## [WO₂(C₆H₅O₃)(OH)₂]⁻ dissolved in water, distorted octahedral, singlet, ligand bound by 1 carbonyl O and 1 phenolic O; ligand, in any protonation state: maltolate
ωB97M-V/SMD//B3LYP-D4 with no outer waters results
intrinsic atomic orbital charge on W: 2.05 e
intrinsic atomic orbital charge on the maltolate ligand: -0.50 e
mean intrinsic atomic orbital charge per oxo ligand: -0.78 e
mean intrinsic atomic orbital charge per hydroxide ligand: -0.49 e
intrinsic atomic orbital charge on the most positive H: 0.395 e